Computed values

We ran r²SCAN+D4 on triclinic Nd(C4H10O4)Cl3·6H2O (#2) and found that its shear modulus of elasticity is 11 GPa and its Young modulus is 29 GPa.